Relaxed structures from a DFT study of these cases:
- a regular Si-Si bond with added H near the interface of SiO2 on Si0.5Ge0.5(001) strained to Si
- a regular Si-Si bond near the interface of SiO2 on Si0.5Ge0.5(001) strained to Si

They can include metastable forms and reference structures, such as a clean host or a free molecule. Learned potentials proposed many of the starting structures, and made any amorphous part.

A periodic cell (Ge44H7O69Si89, net moment 1 μB), relaxed in HSE06:
209
Lattice="10.8886 0 0 0 10.8886 0 0.5626 0.159 30.5215" pbc="T T T"
O 2.877 8.155 0.152
O 8.38 2.673 0.273
Si 4.41 4.151 0.632
Si 1.706 7.081 0.596
Si 3.946 9.316 0.641
Si 1.328 1.227 0.709
Si 7.29 1.54 0.769
Si 7.517 7.348 0.781
Si 9.155 9.102 0.758
Si 9.446 3.785 0.86
Si 2.817 5.4 1.874
Si 8.317 5.496 2.018
Ge 0.151 8.227 1.972
Ge 5.634 8.229 1.955
Si 2.814 10.868 2.012
Ge 5.725 2.797 2.052
Si 8.289 10.821 2.119
Ge 0.121 2.633 2.175
Ge 4.213 6.77 3.313
Ge 4.22 1.389 3.362
Si 1.547 4.088 3.395
Ge 9.722 6.796 3.439
Si 1.498 9.55 3.438
Si 7.021 4.161 3.48
Si 6.891 9.559 3.489
Ge 9.627 1.271 3.557
Si 2.887 8.181 4.747
Si 2.898 2.774 4.79
Ge 5.561 5.441 4.835
Si 8.318 8.203 4.798
Si 8.329 2.772 4.854
Ge 0.185 5.4 4.853
Ge 0.153 10.817 4.924
Ge 5.54 10.905 4.871
Ge 1.555 1.391 6.219
Ge 6.972 1.403 6.248
Si 4.199 4.095 6.239
Ge 1.58 6.824 6.218
Ge 6.983 6.832 6.219
Si 4.163 9.519 6.218
Si 9.671 4.075 6.255
Si 9.622 9.501 6.271
Si 2.88 5.434 7.645
Si 8.309 5.42 7.613
Ge 0.164 8.19 7.635
Ge 5.588 8.224 7.628
Si 2.847 10.864 7.619
Si 8.304 10.879 7.642
Ge 0.168 2.753 7.658
Ge 5.595 2.788 7.653
Ge 4.181 1.376 9.002
Si 1.551 4.095 9.046
Ge 9.65 6.796 9.013
Si 1.53 9.542 9.047
Si 6.963 9.561 9.042
Ge 9.643 1.368 9.066
Si 6.994 4.112 9.055
Ge 4.217 6.823 9.059
Si 2.893 2.765 10.437
Ge 11.037 5.418 10.423
Si 8.302 8.184 10.391
Ge 5.562 10.91 10.418
Si 8.314 2.78 10.467
Ge 5.614 5.433 10.472
Si 2.88 8.231 10.454
Ge 11.037 10.858 10.468
Ge 1.575 1.374 11.843
Ge 1.556 6.791 11.825
Si 9.607 9.495 11.802
Ge 6.907 1.422 11.851
Si 4.225 4.087 11.863
Si 9.658 4.129 11.857
Ge 7.009 6.832 11.876
Si 4.211 9.594 11.851
Si 8.212 10.819 13.134
Ge 11.087 2.803 13.199
Si 2.924 5.438 13.249
Ge 10.979 8.129 13.184
Ge 5.61 8.267 13.228
Si 8.336 5.443 13.305
Si 2.908 10.914 13.298
Ge 5.566 2.81 13.365
Ge 9.551 1.373 14.382
Si 1.501 9.467 14.496
Si 1.6 4.096 14.633
Ge 4.253 6.884 14.644
Si 6.972 9.557 14.688
Ge 4.195 1.407 14.831
Si 6.99 4.174 14.756
Ge 9.667 6.81 14.754
Si 10.861 10.768 15.595
Si 8.344 2.666 15.952
Si 2.77 8.195 15.988
Ge 11.12 5.381 16.068
Si 8.361 8.291 16.117
Si 3 2.999 16.205
Ge 5.787 5.734 16.152
Ge 5.635 10.868 16.178
O 0.904 0.831 16.545
Si 10.053 3.609 17.213
Si 7.329 1.14 17.422
Si 4.164 4.633 17.381
Si 1.751 6.613 17.404
Si 4.009 9.578 17.376
O 2.248 2.57 17.642
H 10.848 10.012 17.65
Si 0.737 1.968 17.681
Si 9.411 9.639 17.683
Ge 7.014 7.158 17.786
O 2.987 5.661 17.935
O 8.456 10.95 17.959
H 3.126 10.547 18.084
O 4.947 3.965 18.645
H 9.598 4.002 18.553
O 6.748 1.994 18.683
O 0.933 7.287 18.65
Si 5.377 8.511 18.906
O 9.508 8.696 19.039
O 11.207 1.245 19.062
Si 6.251 3.366 19.379
O 7.485 4.417 19.437
O 9.633 6.167 19.618
Si 10.515 7.532 19.577
Si 8.011 5.936 19.694
O 5.938 9.813 19.753
O 4.783 7.482 20.048
Si 10.916 1.188 20.641
O 5.793 3.05 20.876
O 9.328 1.109 21.001
O 11.055 8.029 21.02
O 0.689 10.694 21.194
O 4.646 0.731 21.327
O 0.647 2.529 21.257
O 7.701 6.287 21.259
Si 5.64 10.355 21.254
O 3.229 2.897 21.568
Si 4.563 7.619 21.651
Si 4.694 2.285 21.767
O 1.577 4.909 21.941
Si 10.941 9.382 21.905
O 7.043 10.823 21.876
O 3.037 7.204 21.975
Si 8.598 0.197 22.135
Si 1.762 3.292 22.126
O 4.92 9.147 22.065
O 9.369 9.666 22.179
O 5.51 6.643 22.51
Si 7.005 6.077 22.706
Si 2.322 6.035 22.832
O 6.978 4.518 23.155
O 5.218 2.482 23.286
O 0.811 9.159 23.305
O 8.741 0.935 23.556
O 1.513 2.796 23.637
O 3.467 5.222 23.634
O 1.344 6.679 23.934
O 7.712 6.926 23.89
Si 6.202 3.463 24.117
H 1.958 3.231 24.37
Si 0.673 8.046 24.465
O 10.024 7.735 24.75
Si 8.112 1.193 25.01
O 7.216 2.537 24.961
O 5.33 4.32 25.176
Si 3.926 5.102 25.165
Si 8.596 7.201 25.215
O 7.219 10.79 25.448
O 2.747 4.214 25.84
O 4.076 6.558 25.829
O 1.357 8.582 25.806
O 9.349 1.444 26.017
O 8.757 5.806 26.033
O 7.969 8.349 26.18
O 5.458 8.821 26.219
H 2.821 10.577 26.342
Si 6.902 9.541 26.436
O 0.792 2.67 26.693
Si 4.566 7.651 26.917
Si 2.152 9.415 26.937
Si 2.063 3.554 27.143
Si 10.181 2.224 27.151
O 9.391 3.604 27.499
Si 9.008 5.184 27.505
O 3.27 8.388 27.549
O 3.17 2.619 27.848
O 5.346 4.152 27.932
O 6.928 10.161 27.939
O 5.435 6.831 28.02
O 1.657 4.751 28.134
O 1.113 9.94 28.064
O 10.229 6.025 28.19
O 5.42 1.457 28.274
O 7.644 5.367 28.346
O 10.362 1.163 28.368
Si 4.615 2.83 28.532
Si 6.059 5.454 28.604
Si 6.187 0.23 29.012
Si 0.61 5.533 29.075
Si 11.039 10.753 29.076
O 9.935 9.737 29.701
O 1.434 6.722 29.793
O 5.123 10.223 29.841
H 7.784 7.267 29.874
O 7.275 0.913 29.984
O 4.447 3.149 30.112
O 10.912 4.496 30.149
H 2.492 2.274 30.24
O 5.782 5.391 30.205
O 0.97 0.335 30.381

A periodic cell (Ge44H7O69Si89, charge -1), relaxed in HSE06:
209
Lattice="10.8886 0 0 0 10.8886 0 0.5626 0.159 30.5215" pbc="T T T"
O 2.874 8.165 0.129
O 8.379 2.688 0.265
Si 1.699 7.096 0.579
Si 3.937 9.328 0.627
Si 1.315 1.242 0.702
Si 4.41 4.16 0.65
Si 9.154 9.109 0.75
Si 7.29 1.559 0.769
Si 7.518 7.356 0.771
Si 9.44 3.799 0.865
Si 2.813 5.416 1.862
Ge 5.634 8.244 1.934
Si 8.318 5.51 2.015
Ge 0.156 8.242 1.959
Si 2.808 10.879 1.996
Ge 5.734 2.811 2.058
Si 8.296 10.836 2.103
Ge 0.124 2.651 2.17
Ge 4.226 1.394 3.342
Ge 4.221 6.78 3.295
Si 1.556 4.102 3.382
Ge 9.736 6.806 3.423
Si 1.506 9.558 3.426
Ge 9.637 1.278 3.545
Si 7.033 4.173 3.479
Si 6.9 9.572 3.466
Si 2.901 8.191 4.73
Ge 5.554 0.028 4.849
Si 2.914 2.786 4.765
Si 8.346 2.781 4.842
Ge 0.201 5.415 4.838
Ge 5.574 5.458 4.821
Si 8.338 8.223 4.768
Ge 0.168 10.828 4.909
Ge 1.578 1.403 6.189
Ge 6.989 1.41 6.228
Si 4.218 4.099 6.216
Si 9.693 4.086 6.233
Ge 1.601 6.832 6.2
Ge 7.01 6.855 6.183
Si 4.185 9.527 6.194
Si 9.642 9.509 6.254
Ge 0.199 2.764 7.628
Ge 5.618 2.798 7.632
Si 2.906 5.439 7.62
Si 8.339 5.448 7.572
Ge 0.188 8.199 7.617
Ge 5.624 8.24 7.595
Si 2.871 10.877 7.585
Si 8.327 10.891 7.619
Ge 4.207 1.375 8.974
Ge 9.679 1.38 9.03
Si 1.58 4.099 9.021
Si 7.026 4.146 9.003
Ge 4.265 6.826 9.012
Ge 9.681 6.8 8.995
Si 1.566 9.553 9.013
Si 6.995 9.568 9.02
Si 2.921 2.763 10.405
Si 8.366 2.836 10.396
Ge 0.193 5.428 10.402
Ge 5.65 5.443 10.442
Si 2.946 8.242 10.394
Si 8.333 8.188 10.371
Ge 5.598 10.92 10.392
Ge 11.061 10.856 10.43
Ge 6.956 1.493 11.746
Ge 1.602 1.364 11.803
Si 4.257 4.09 11.82
Si 9.698 4.145 11.839
Ge 1.634 6.81 11.758
Si 9.642 9.498 11.778
Si 4.27 9.573 11.822
Ge 7.046 6.83 11.859
Si 8.248 10.91 13.023
Ge 11.063 8.125 13.123
Ge 11.119 2.794 13.164
Si 2.979 5.456 13.202
Ge 5.675 8.268 13.234
Si 2.938 10.882 13.234
Ge 5.629 2.832 13.302
Si 8.384 5.46 13.3
Ge 9.625 1.352 14.361
Si 1.542 9.478 14.488
Si 1.638 4.106 14.564
Ge 4.312 6.856 14.641
Si 7.07 9.65 14.589
Ge 4.259 1.371 14.696
Si 7.035 4.169 14.74
Ge 9.735 6.85 14.719
Si 10.652 10.492 15.545
Si 8.947 8.865 15.757
Si 8.324 2.582 15.919
Ge 11.116 5.314 16.037
Si 2.756 8.117 15.955
Si 2.981 2.854 16.062
Ge 5.615 10.827 16.115
Ge 5.849 5.718 16.168
O 11.094 0.237 16.993
O 2.094 2.055 17.205
Si 10.048 3.495 17.155
Si 4.206 4.473 17.293
Si 3.965 9.541 17.306
Si 7.265 1.072 17.422
Si 1.793 6.471 17.388
Si 0.567 1.679 17.626
O 3.031 5.494 17.822
H 3.06 10.548 17.922
Ge 6.92 7.219 17.961
O 8.238 10.778 17.974
Si 8.544 9.124 18.071
H 9.619 3.934 18.497
O 4.952 3.863 18.607
O 10.078 8.682 18.551
O 6.785 1.983 18.688
O 1.121 6.95 18.788
Si 5.171 8.466 18.967
O 0.443 1.431 19.21
Si 6.259 3.335 19.391
O 7.465 4.414 19.506
Si 10.634 7.471 19.459
H 7.932 8.942 19.456
O 9.562 6.245 19.555
Si 7.951 5.966 19.751
O 5.652 9.826 19.788
O 4.434 7.545 20.114
Si 10.896 1.199 20.721
O 5.746 2.99 20.874
O 11.021 8.033 20.935
O 9.287 1.075 20.98
O 0.654 10.682 21.233
Si 5.53 10.332 21.311
O 7.776 6.254 21.36
O 4.551 0.711 21.467
O 0.543 2.486 21.513
O 3.17 2.909 21.573
Si 4.441 7.62 21.724
Si 4.633 2.288 21.794
O 6.986 10.786 21.828
Si 10.894 9.34 21.867
Si 8.541 0.152 22.092
O 1.511 4.878 22.079
O 9.319 9.624 22.147
Si 1.735 3.262 22.244
O 2.941 7.228 22.172
O 4.889 9.115 22.18
O 5.456 6.585 22.433
Si 6.955 6.07 22.726
Si 2.255 6.006 22.961
O 6.949 4.514 23.188
O 5.148 2.526 23.314
O 0.748 9.069 23.274
O 8.685 0.886 23.524
O 3.446 5.203 23.706
O 1.634 2.754 23.77
O 7.566 6.94 23.957
Si 6.174 3.46 24.137
O 1.271 6.615 24.083
H 2.11 3.216 24.462
Si 0.589 8.022 24.483
O 9.927 7.741 24.738
Si 8.095 1.172 24.984
O 7.187 2.506 24.952
O 5.341 4.318 25.231
Si 3.937 5.094 25.222
Si 8.516 7.197 25.233
O 7.213 10.773 25.459
O 1.247 8.617 25.819
O 2.77 4.2 25.907
O 4.08 6.56 25.863
O 9.346 1.451 25.974
O 8.716 5.794 26.033
O 7.923 8.329 26.24
O 5.421 8.851 26.258
H 2.79 10.565 26.296
Si 6.879 9.545 26.461
O 0.769 2.677 26.725
Si 4.536 7.67 26.942
Si 2.104 9.428 26.917
Si 10.148 2.224 27.135
Si 2.043 3.548 27.184
O 9.348 3.597 27.491
Si 8.973 5.177 27.502
O 3.212 8.391 27.533
O 3.136 2.607 27.905
O 5.287 4.185 27.954
O 6.923 10.183 27.955
O 5.403 6.863 28.06
O 1.108 9.985 28.066
O 1.641 4.763 28.152
O 10.198 6.017 28.186
O 5.418 1.486 28.27
O 7.609 5.368 28.344
O 10.303 1.16 28.353
Si 4.593 2.843 28.555
Si 6.029 5.475 28.62
Si 6.176 0.257 29.014
Si 0.586 5.55 29.075
Si 11.011 10.773 29.071
O 9.927 9.734 29.689
O 1.406 6.749 29.782
O 5.101 10.25 29.83
H 7.8 7.268 29.862
O 7.26 0.935 29.989
O 4.455 3.146 30.139
H 2.486 2.278 30.23
O 10.902 4.514 30.154
O 5.776 5.404 30.223
O 0.924 0.375 30.378

A periodic cell (Ge44H7O69Si89, charge -1), relaxed in HSE06:
209
Lattice="10.8886 0 0 0 10.8886 0 0.5626 0.159 30.5215" pbc="T T T"
O 2.856 8.131 0.145
O 8.367 2.649 0.272
Si 1.685 7.06 0.6
Si 3.921 9.295 0.639
Si 1.301 1.207 0.714
Si 4.387 4.145 0.653
Si 9.128 9.086 0.741
Si 7.268 1.53 0.78
Si 7.498 7.324 0.767
Si 9.44 3.757 0.857
Si 2.793 5.383 1.884
Ge 5.614 8.203 1.942
Si 8.303 5.471 2.002
Ge 0.123 8.206 1.962
Si 2.784 10.838 2.011
Ge 5.701 2.776 2.058
Si 8.265 10.795 2.114
Ge 0.106 2.61 2.183
Ge 4.2 6.743 3.31
Ge 4.199 1.355 3.358
Si 1.532 4.06 3.401
Ge 9.703 6.765 3.431
Si 1.475 9.515 3.435
Si 7.012 4.132 3.472
Si 6.872 9.525 3.482
Ge 9.613 1.233 3.553
Si 2.865 8.143 4.74
Si 2.879 2.736 4.789
Si 8.312 2.732 4.844
Ge 5.546 5.403 4.823
Si 8.293 8.162 4.791
Ge 0.164 5.367 4.851
Ge 0.133 10.775 4.924
Ge 5.519 10.867 4.866
Ge 1.54 1.348 6.215
Ge 6.958 1.361 6.239
Si 9.652 4.029 6.245
Si 4.189 4.053 6.229
Ge 1.565 6.784 6.213
Ge 6.96 6.784 6.213
Si 4.143 9.474 6.209
Si 9.601 9.451 6.264
Ge 5.582 2.743 7.645
Si 2.867 5.388 7.633
Si 8.285 5.363 7.601
Ge 11.027 8.137 7.631
Ge 5.559 8.169 7.619
Si 2.828 10.813 7.611
Si 8.284 10.828 7.632
Ge 0.145 2.703 7.651
Ge 4.179 1.313 8.985
Si 1.54 4.043 9.026
Ge 9.629 6.727 9
Si 1.501 9.496 9.036
Si 6.945 9.495 9.021
Ge 9.63 1.307 9.059
Si 6.983 4.054 9.056
Ge 4.193 6.771 9.063
Si 2.879 2.699 10.399
Ge 11.015 5.347 10.408
Si 8.285 8.122 10.371
Si 2.834 8.178 10.444
Ge 5.554 10.836 10.401
Si 8.3 2.704 10.467
Ge 5.608 5.385 10.466
Ge 11.018 10.8 10.476
Ge 1.572 1.324 11.832
Ge 6.91 1.317 11.846
Si 4.208 4.011 11.815
Ge 1.488 6.749 11.813
Si 9.577 9.425 11.799
Si 4.176 9.54 11.825
Si 9.664 4.039 11.852
Ge 7.011 6.783 11.874
Ge 11.081 2.708 13.225
Si 2.878 5.368 13.158
Ge 10.907 8.064 13.22
Ge 5.556 8.203 13.191
Si 8.206 10.721 13.174
Ge 5.551 2.714 13.3
Si 8.334 5.349 13.274
Si 2.887 10.856 13.294
Ge 9.622 1.209 14.436
Ge 4.261 6.709 14.541
Si 1.471 9.407 14.495
Si 1.616 4.057 14.606
Si 6.943 4.086 14.663
Si 6.894 9.465 14.7
Ge 4.183 1.369 14.812
Ge 9.593 6.719 14.802
Si 10.971 10.708 15.789
Si 8.37 2.632 15.856
Si 2.821 8.088 15.854
Ge 6.038 5.866 15.972
Ge 11.172 5.361 16.068
Si 3.093 3.045 16.179
Si 8.159 8.122 16.171
Ge 5.647 10.876 16.186
O 1.086 0.85 16.573
Si 10.072 3.576 17.151
Si 4.434 4.677 17.198
Si 3.96 9.539 17.243
Si 9.491 9.694 17.254
Si 7.411 1.162 17.394
Si 1.926 6.534 17.358
O 2.312 2.693 17.626
Si 0.832 2.016 17.663
O 3.221 5.642 17.8
O 8.534 10.931 17.843
H 2.996 10.472 17.885
Ge 7.254 7.726 18.381
O 5.183 3.995 18.491
H 9.596 3.978 18.487
O 10.27 8.917 18.489
O 6.985 2.058 18.7
O 1.262 7.102 18.735
Si 5.189 8.639 18.956
O 0.407 1.298 19.054
Si 6.429 3.442 19.336
H 7.96 8.812 19.267
Si 10.784 7.663 19.38
O 7.619 4.551 19.486
O 9.741 6.409 19.511
O 5.555 10.05 19.737
Si 8.155 6.067 19.79
O 4.588 7.64 20.114
Si 10.97 1.323 20.624
O 5.868 3.103 20.81
O 11.141 8.238 20.854
O 9.377 1.259 20.986
O 0.692 2.698 21.186
Si 5.568 10.497 21.279
O 0.737 10.869 21.27
O 7.981 6.296 21.403
O 4.594 0.865 21.503
O 3.29 3.113 21.476
Si 4.727 2.454 21.738
Si 4.592 7.736 21.723
O 7.059 10.94 21.694
Si 10.963 9.502 21.834
Si 8.598 0.294 22.039
O 1.611 5.059 21.963
Si 1.816 3.436 22.062
O 9.374 9.763 22.053
O 3.092 7.362 22.185
O 5.024 9.241 22.161
O 5.617 6.696 22.411
Si 7.101 6.158 22.743
Si 2.35 6.135 22.913
O 7.06 4.613 23.239
O 5.208 2.693 23.265
O 0.756 9.184 23.258
O 8.676 0.953 23.511
O 1.594 2.866 23.555
O 3.491 5.285 23.683
O 1.333 6.733 24.01
O 7.701 7.044 23.961
Si 6.231 3.564 24.148
H 2.057 3.261 24.297
Si 0.668 8.13 24.467
O 10.035 7.821 24.838
Si 8.081 1.206 24.977
O 7.189 2.555 24.963
O 5.374 4.409 25.233
Si 3.938 5.13 25.211
Si 8.606 7.271 25.275
O 7.195 10.804 25.439
O 2.775 4.188 25.843
O 1.405 8.735 25.753
O 4.028 6.579 25.897
O 9.333 1.452 25.973
O 8.759 5.851 26.054
O 5.45 8.828 26.235
O 7.975 8.395 26.261
H 2.863 10.677 26.441
Si 6.883 9.573 26.451
O 0.767 2.667 26.662
Si 4.546 7.682 26.956
Si 2.164 9.494 26.953
Si 10.153 2.227 27.119
Si 2.033 3.552 27.125
O 9.369 3.61 27.47
Si 8.976 5.188 27.512
O 3.256 8.442 27.571
O 3.111 2.619 27.877
O 6.893 10.206 27.942
O 5.266 4.176 27.95
O 1.602 4.768 28.081
O 5.41 6.857 28.063
O 1.087 9.966 28.066
O 10.174 6.02 28.244
O 10.32 1.167 28.34
O 5.371 1.477 28.29
O 7.594 5.34 28.327
Si 4.558 2.843 28.553
Si 6.017 5.46 28.62
Si 6.142 0.25 29.025
Si 0.582 5.513 29.079
Si 10.995 10.765 29.07
O 9.898 9.735 29.683
O 1.418 6.693 29.795
O 5.085 10.222 29.84
H 7.767 7.244 29.859
O 7.234 0.921 29.992
O 4.404 3.154 30.132
O 10.923 4.442 30.141
H 2.479 2.236 30.242
O 5.766 5.381 30.223
O 0.905 0.349 30.384
